* wurtzite indium antimonide, uniaxial strain ε = +1.2% along [0001]: HSE06 hybrid DFT (remark: doubtful: the k-mesh, or the interpolation on it, may be too coarse) uniaxial stress (tension positive) 1.110 GPa
* C18H12P4 [P-1]: HSE06+D3(BJ) me* 1.09 m_e
* Ta2Nb2Ru5Co [P-1]: BEEF-vdW (remark: doubtful: it includes the strain energy of another functional's geometry) E_f -0.26 eV per atom
* tantalum diarsenide (TaAs2) [C2/m]: PET-OMAD-S (machine-learned potential) E_f -0.52 eV per atom
* ordered Mg0.25Cd0.25Zn0.5O [R3m]: DFT (PBEsol) me* 0.12 m_e
* La2Mo2C3 [C2/m]: PBEsol+DMFT largest long-lived d-shell local moment in the paramagnetic state 0.057 μ_B, largest instantaneous d-electron local moment 1.735 μ_B, quasiparticle mass enhancement factor m*/mb 1.053
* VCrPt6 [P4/mmm], +1.5% biaxial strain in the (001) plane: r2SCAN meta-GGA (001) out-of-plane strain -1.628 %
* NbIr2Co [P4/mmm]: DFT (PBEsol) cell parameter a 3.819 Å, c 3.760 Å, D_calc 16.24 g cm⁻³, mean nearest-neighbor separation 2.679 Å
* As4GeS8 [F-43m], at 3 GPa: vdW-DF3-opt2 calculated bandgap energy 0.66 eV
* NbNi2 [I4/mmm]: HSE06 hybrid DFT cell volume per atom 12.9 Å³/atom
* ordered In0.5Ga0.5P0.25As0.75 [F-43m]: DFT (PBEsol) bulk modulus B 63 GPa
* NiAgSn2 [P2_1/m], uniaxial strain ε = -4.5% along [010]: HSE12 electronic density of states near the Fermi level (within about 0.2 eV) 0.255 states/eV per atom